Calculated properties

- CuAgSn8 [C222, #21]: WC (remark: doubtful: it includes the strain energy of another functional's geometry) formation energy 0.0 eV atom⁻¹
- HfSnS3Se [Imm2, #44]: HSE06 formation energy -1.0 eV atom⁻¹
- Zr3SiGe2 [C2/c, #15]: TPSS (remark: doubtful: it includes the strain energy of another functional's geometry) formation energy -0.9 eV atom⁻¹
- RbInP [C2/m, #12]: WC (remark: doubtful: it includes the strain energy of another functional's geometry) formation energy -0.4 eV atom⁻¹
- Sc4Cu2ZnAl [R-3m, #166]: r²SCAN formation energy -0.4 eV atom⁻¹
- ordered La4SbTe2Se0.5S0.5 [C2/m, #12]: PET-MAD-S 1.6 (machine-learned potential) formation energy -1.9 eV atom⁻¹
- CaAu2Zn5 [Immm]: vdW-DF-C09 (remark: doubtful: it includes the strain energy of another functional's geometry) formation energy -0.2 eV atom⁻¹
- Cd2Zn4S5Te [P3, #143]: HSE06 formation energy -0.8 eV atom⁻¹
- In2Ga4SeS5 [Cm, #8]: r2SCAN+D3(BJ) formation energy -0.7 eV atom⁻¹
- Ba4CuAu2Zn [Cm]: r²SCAN formation energy -0.4 eV atom⁻¹
- TiCu4Al [Cmmm, #65]: OFR2 (remark: doubtful: it includes the strain energy of another functional's geometry) formation energy -0.2 eV atom⁻¹
- TiW2NbSe8 [P-6m2, #187]: LDA (remark: doubtful: it includes the strain energy of another functional's geometry) formation energy -0.8 eV atom⁻¹
- MnVCo4Sn6 [Immm, #71]: PBEsol formation energy -0.1 eV atom⁻¹
- Y3Ir2RhZn3 [P-62m, #189]: revTPSS (remark: doubtful: it includes the strain energy of another functional's geometry) formation energy -0.6 eV atom⁻¹
- Hf2CN [I4_1/amd, #141]: rMS-RPBEl (remark: doubtful: it includes the strain energy of another functional's geometry) formation energy -1.4 eV atom⁻¹
- Ir2In3 [P-3m1]: r²SCAN formation energy -0.2 eV atom⁻¹